Ba5In2Bi6 (110) [Pbam] by r²SCAN+rVV10 => E_surf 0.55 J m⁻²
AuIn [Pnma], (011) surface by RPBE => E_surf 0.39 J m⁻²